First-principles data

We ran r2SCAN on NbVO5 (Pmn21, no. 31) (-1% uniaxial deformation along [010]) and found that its energy relative to the unstrained cell is 0.692 meV/atom and its uniaxial stress, positive in tension is -1.424 GPa.
We ran Stillinger-Weber (force field) on ordered Cd0.5Hg0.5Se (P3m1, no. 156) (-0.75% uniaxial deformation along [1-100]) and found that its energy relative to the unstrained cell is 0.344 meV/atom and its uniaxial stress, positive in tension is -0.519 GPa.
When ordered Sc2Se1.5Te1.5 (C2, no. 5) (applied [010]–[001] shear of +3.6%) is calculated with PBEsol, the energy relative to the unstrained cell is 2.720 meV/atom and the shear stress is 0.959 GPa.
We ran PBEsol on ordered PbSe0.2Te0.8 (R-3m, no. 166) (-3% uniaxial deformation along [11-20]) and found that its energy relative to the unstrained cell is 4.668 meV/atom and its uniaxial stress, positive in tension is -1.524 GPa.
When CuMnSb (I-4m2) (+2% uniaxial strain along [110]) is calculated with SevenNet-0 (machine-learned potential), the energy relative to the unstrained cell is 1.114 meV/atom and the uniaxial stress, positive in tension is 0.979 GPa.
We ran optB88-vdW on ordered TiPtGe0.5Si0.5 (R3m, no. 160) (biaxially strained by -0.8% in the (0001) plane) (remark: doubtful: it includes the strain energy of another functional's geometry) and found that its energy relative to the unstrained cell is 2.414 meV/atom.
We ran SevenNet-0 (machine-learned potential) on TiNbCu4 (F-43m, no. 216) (biaxially strained by +1% in the (001) plane) and found that its energy relative to the unstrained cell is 1.177 meV/atom and its mean in-plane stress, positive in tension is 1.421 GPa.
We ran PBEsol on WMoO6 (P4/n) (-2% uniaxial strain along [100]) and found that its energy relative to the unstrained cell is 2.766 meV/atom and its uniaxial stress, positive in tension is -3.055 GPa.
We ran EAM (force field) on Fe4Co5Pt (Cmmm, no. 65) (-0.5% uniaxial deformation along [001]) and found that its energy relative to the unstrained cell is 0.156 meV/atom and its uniaxial stress, positive in tension is -0.861 GPa.
When hafnium germanate (Pmn21, no. 31) (biaxially strained by +1.6% in the (001) plane) is calculated with PBEsol, the energy relative to the unstrained cell is 2.854 meV/atom and the mean in-plane stress, positive in tension is 1.705 GPa.
We ran SevenNet-l3i5+D3(BJ) (machine-learned potential) on ScLaBiFeO6 (R3, no. 146) (+2.4% biaxial strain parallel to (0001), zero out-of-plane strain) and found that its energy relative to the unstrained cell is 15.12 meV/atom and its mean in-plane stress, positive in tension is 7.784 GPa.
When Ga3P2As (Imm2) (+1.2% uniaxial strain along [001]) is calculated with PET-OMAD-S+D3(BJ) (machine-learned potential), the energy relative to the unstrained cell is 0.697 meV/atom and the uniaxial stress, positive in tension is 0.937 GPa.
When ordered Ta0.5Nb0.5MoAs2 (Pm, no. 6) (-3.6% biaxial strain parallel to (001), zero out-of-plane strain) is calculated with PET-OMat-S (machine-learned potential), the energy relative to the unstrained cell is 49.91 meV/atom and the mean in-plane stress, positive in tension is -14.02 GPa.
We ran PET-OMat-S+D3(BJ) (machine-learned potential) on Y2Sc3In2N7 (R3m, no. 160) (biaxially strained by -1% in the (0001) plane) and found that its energy relative to the unstrained cell is 3.184 meV/atom and its mean in-plane stress, positive in tension is -4.129 GPa.
When ordered W0.5Mo0.5 (Cmmm, no. 65) (biaxially strained by +1% in the (001) plane) is calculated with EAM (force field), the energy relative to the unstrained cell is 4.853 meV/atom and the mean in-plane stress, positive in tension is 4.835 GPa.
We ran r2SCAN on chalcopyrite CdGeP2 (I-42d) (+1.5% uniaxial strain along [100]) and found that its energy relative to the unstrained cell is 1.140 meV/atom and its uniaxial stress, positive in tension is 1.132 GPa.
We ran r2SCAN on 2H-gallium arsenide (biaxially strained by -1.2% in the (0001) plane) and found that its energy relative to the unstrained cell is 3.720 meV/atom and its mean in-plane stress, positive in tension is -2.232 GPa.
When ordered Mg0.5Zn0.5SiO3 (R3, no. 146) (uniaxial strain ∥ [11-20]: -3.6%, transverse dimensions constant) is calculated with r2SCAN, the energy relative to the unstrained cell is 17.39 meV/atom and the uniaxial stress, positive in tension is -17.89 GPa.
We ran r2SCAN on 2H delafossite copper gallium oxide (biaxially strained by +1% in the (0001) plane) and found that its energy relative to the unstrained cell is 2.046 meV/atom and its mean in-plane stress, positive in tension is 2.965 GPa.
We ran PBE on LiAlW2O8 (P2, no. 3) (biaxially strained by -1.5% in the (100) plane) and found that its energy relative to the unstrained cell is 4.571 meV/atom and its mean in-plane stress, positive in tension is -4.322 GPa.
When tungsten(VI) oxide (Im-3, no. 204) (applied [001]–[110] shear of +5.4%) is calculated with PET-OMat-S (machine-learned potential), the energy relative to the unstrained cell is 9.454 meV/atom and the shear stress is 3.723 GPa.
When hexagonal pentatantalum trisilicide (P63/mcm, no. 193) (biaxially strained by +1% in the (0001) plane) is calculated with PET-OMAD-S (machine-learned potential), the energy relative to the unstrained cell is 4.218 meV/atom and the mean in-plane stress, positive in tension is 4.248 GPa.
When hexagonal tungsten disilicide (P6222, no. 180) (biaxially strained by +2.25% in the (10-10) plane) is calculated with PBEsol, the energy relative to the unstrained cell is 21.31 meV/atom and the mean in-plane stress, positive in tension is 11.00 GPa.
When Zn2GaAl3O8 (Cm) (-1.5% biaxial strain in the (001) plane) is calculated with MACE-MPA-0+D3(BJ) (machine-learned potential), the energy relative to the unstrained cell is 3.617 meV/atom and the mean in-plane stress, positive in tension is -3.804 GPa.
We ran PET-OMAD-S (machine-learned potential) on ordered Mg0.5Zn0.5O (R3m, no. 160) (-2.25% biaxial strain parallel to (10-10), zero out-of-plane strain) and found that its energy relative to the unstrained cell is 11.43 meV/atom and its mean in-plane stress, positive in tension is -7.126 GPa.
When rutile titanium dioxide (biaxially strained by +1.2% in the (100) plane) is calculated with Buckingham (force field), the energy relative to the unstrained cell is 2.760 meV/atom and the mean in-plane stress, positive in tension is 3.597 GPa.
When W3MoS8 (P-6m2) (-4.5% biaxial strain in the (0001) plane) is calculated with GFN1-xTB (tight binding), the energy relative to the unstrained cell is 53.83 meV/atom and the mean in-plane stress, positive in tension is -12.15 GPa.
When 4H-Ge (P63/mmc) (+2% biaxial strain in the (0001) plane) is calculated with Tersoff (force field), the energy relative to the unstrained cell is 9.984 meV/atom and the mean in-plane stress, positive in tension is 3.411 GPa.
We ran PBE on ordered In0.75Ga1.25NAs (P3m1, no. 156) (+1.5% uniaxial deformation along [1-100]) and found that its energy relative to the unstrained cell is 1.046 meV/atom and its uniaxial stress, positive in tension is 1.128 GPa.
We ran PET-MAD-S 1.6 (machine-learned potential) on titanium arsenide (P63/mmc, no. 194) (applied [1-100]–[11-20] shear of +3%) and found that its energy relative to the unstrained cell is 3.278 meV/atom and its shear stress is 2.024 GPa.
When ZnBi2SnO6 (R3) (+1% uniaxial strain along [11-20]) is calculated with MACE-MPA-0 (machine-learned potential), the energy relative to the unstrained cell is -0.155 meV/atom and the uniaxial stress, positive in tension is -0.209 GPa.
When germanium antimonide (Fm-3m, no. 225) (biaxially strained by +2% in the (001) plane) is calculated with PET-OMAD-S (machine-learned potential), the energy relative to the unstrained cell is 9.475 meV/atom and the mean in-plane stress, positive in tension is 3.058 GPa.